Computed values

Within hybrid DFT (HSE06), the (110) surface of zinc-blende CdO (7.3 Å slab) is found to have a computed band gap of 1.75 eV. Experimentally, bulk CdO (phase not stated) has a band gap of 0.84 eV (100 K, indirect, thermoreflectance).

Within DFT (r2SCAN), the (001) surface of rock-salt MgTe (11.9 Å slab) is found to have a surface energy of 0.27 J/m².

Within HSE06@PBE, the (11-20) surface of SiC3 (R3m) (5.6 Å slab) is found to have an electron affinity of 4.36 eV.

Within PBE+D3(BJ), a Pb dopant on a Ga site (site 2 of 4) in ordered GaSe0.75S0.25 (P3m1) (1/16 substitution) is found to have a lattice constant a of 3.774 Å, a lattice constant c of 15.91 Å, a mean distance from the doped site to its 4 nearest neighbours of 2.753 Å and a change in volume per atom of 2.309 %.